DFT results

With strained cells' levels (r2SCAN, without spin-orbit coupling), we obtain for 3R β-CCuNS in R3m (temperature: 300, bands: hse06, carriers: holes, doping: 19) a hole deformation potential of 2.7 eV.